Calculated properties

* Fe5Co3 in Im-3m: r²SCAN density 8.30 g/cm3, E_compound − E_competing phases -1 meV per atom, crystal binding energy relative to isolated atoms 4.87 eV atom⁻¹, electronic density of states at the Fermi level N(EF) 0.24 per eV per atom
* cubic potassium aluminate: r2SCAN+rVV10 density 2.58 g/cm3, E_compound − E_competing phases 90 meV per atom, crystal binding energy relative to isolated atoms 5.35 eV atom⁻¹
* Mn2RhTi2S8 in C2/m: r²SCAN density 3.97 g/cm3, crystal binding energy relative to isolated atoms 4.57 eV atom⁻¹
* Cd2BeO3 in Cmc21: r²SCAN density 6.47 g/cm3, E_compound − E_competing phases 82 meV per atom, crystal binding energy relative to isolated atoms 4.16 eV atom⁻¹
* La8Hf15Ir16Au in P-4m2: r²SCAN density 13.16 g/cm3, E_compound − E_competing phases 47 meV per atom, crystal binding energy relative to isolated atoms 6.99 eV atom⁻¹, electronic density of states at the Fermi level N(EF) 0.86 per eV per atom
* Th5GeSe4 in I4/m: r²SCAN density 9.63 g/cm3, E_compound − E_competing phases -2 meV per atom, crystal binding energy relative to isolated atoms 5.97 eV atom⁻¹, electronic density of states at the Fermi level N(EF) 0.69 per eV per atom
* RaAl2O4 in P6322: r2SCAN+rVV10 density 5.34 g/cm3, E_compound − E_competing phases -64 meV per atom, crystal binding energy relative to isolated atoms 6.27 eV atom⁻¹
* LiNbF6 in R-3: r²SCAN density 3.31 g/cm3, crystal binding energy relative to isolated atoms 5.02 eV atom⁻¹
* B19 WIr: PBEsol density 21.22 g/cm3, E_compound − E_competing phases -42 meV per atom, electronic density of states at the Fermi level N(EF) 0.60 per eV per atom
* TaBSe in R-3m: r2SCAN+rVV10 density 9.95 g/cm3, E_compound − E_competing phases -34 meV per atom, crystal binding energy relative to isolated atoms 6.62 eV atom⁻¹, electronic density of states at the Fermi level N(EF) 0.16 per eV per atom
* Li3NdTe3 in R-3: r2SCAN+rVV10 density 4.55 g/cm3, E_compound − E_competing phases 26 meV per atom
* Sc2SnTe4 in Pnma: r2SCAN+rVV10 density 5.66 g/cm3, E_compound − E_competing phases 37 meV per atom, crystal binding energy relative to isolated atoms 4.20 eV atom⁻¹
* Ta16W11Os5 in Im-3m: r²SCAN density 18.47 g/cm3, E_compound − E_competing phases 3 meV per atom, crystal binding energy relative to isolated atoms 8.26 eV atom⁻¹, electronic density of states at the Fermi level N(EF) 0.38 per eV per atom
* CdGeSbAs in Cc: r2SCAN+rVV10 density 5.69 g/cm3, E_compound − E_competing phases 39 meV per atom, crystal binding energy relative to isolated atoms 2.86 eV atom⁻¹
* CaTi3Bi4 in P-3m1: r²SCAN density 6.57 g/cm3, E_compound − E_competing phases 198 meV per atom, crystal binding energy relative to isolated atoms 3.42 eV atom⁻¹, electronic density of states at the Fermi level N(EF) 0.47 per eV per atom
* Bi7CdGe8Te20 in P3m1: r2SCAN+D4 density 7.02 g/cm3, E_compound − E_competing phases 60 meV per atom, electronic density of states at the Fermi level N(EF) 0.37 per eV per atom
* dolomite-type MgSn(BO3)2: r²SCAN density 4.51 g/cm3, E_compound − E_competing phases -22 meV per atom, crystal binding energy relative to isolated atoms 5.95 eV atom⁻¹
* LiSi2N3 in Cmc21: r²SCAN density 3.00 g/cm3, E_compound − E_competing phases -108 meV per atom, crystal binding energy relative to isolated atoms 5.54 eV atom⁻¹
* α-Rh2As: r²SCAN density 10.11 g/cm3, E_compound − E_competing phases -120 meV per atom, crystal binding energy relative to isolated atoms 5.10 eV atom⁻¹, electronic density of states at the Fermi level N(EF) 0.34 per eV per atom
* barium metaniobate in Pbam: r²SCAN density 5.57 g/cm3, E_compound − E_competing phases -51 meV per atom, crystal binding energy relative to isolated atoms 6.67 eV atom⁻¹ [expt.: BaNb2O6 (phase not stated): density = 5.44 g/cm³]
* Pr2Mo3O12 in C2/c: HSE06 density 4.97 g/cm3, E_compound − E_competing phases 19 meV per atom [expt.: Pr2Mo3O12 (phase not stated): density = 4.84 g/cm³]
* Zn4In2O7 in P63/mmc: r²SCAN density 6.11 g/cm3, E_compound − E_competing phases 79 meV per atom, crystal binding energy relative to isolated atoms 3.99 eV atom⁻¹
* MgNbPt2 in Fm-3m: r²SCAN density 12.83 g/cm3, E_compound − E_competing phases 172 meV per atom, crystal binding energy relative to isolated atoms 5.51 eV atom⁻¹, electronic density of states at the Fermi level N(EF) 0.78 per eV per atom
* LiSrHf7O16 in P1: PBEsol density 8.64 g/cm3, E_compound − E_competing phases 79 meV per atom, electronic density of states at the Fermi level N(EF) 0.30 per eV per atom
* Cr7(PO4)6 in P-1: r2SCAN+U density 3.83 g/cm3, E_compound − E_competing phases 9 meV per atom
* Zn2Ga2O5 in R3m: r²SCAN density 5.91 g/cm3, E_compound − E_competing phases 89 meV per atom, crystal binding energy relative to isolated atoms 4.34 eV atom⁻¹
* Hf2MnIr in Fm-3m: r²SCAN density 15.22 g/cm3, crystal binding energy relative to isolated atoms 6.38 eV atom⁻¹, electronic density of states at the Fermi level N(EF) 0.14 per eV per atom
* Sr15Cu8MgIr8O48 in P1: r²SCAN density 7.03 g/cm3, E_compound − E_competing phases 29 meV per atom, crystal binding energy relative to isolated atoms 4.95 eV atom⁻¹
* Ba4YbSn11O16 in Pm, treated as non-magnetic: r2SCANh density 6.09 g/cm3
* InSb3F18 in P-3c1: r²SCAN density 4.38 g/cm3, E_compound − E_competing phases -23 meV per atom, crystal binding energy relative to isolated atoms 3.67 eV atom⁻¹
* manganese pyroarsenate in C2/m: r2SCAN+U density 4.41 g/cm3, E_compound − E_competing phases -8 meV per atom
* Ce5Si3 in P63/mcm: r2SCAN+rVV10 density 6.07 g/cm3, E_compound − E_competing phases 41 meV per atom, crystal binding energy relative to isolated atoms 5.10 eV atom⁻¹, electronic density of states at the Fermi level N(EF) 1.07 per eV per atom [expt.: Ce5Si3 (I4/mcm): density = 6.079 g/cm³ (X-ray)]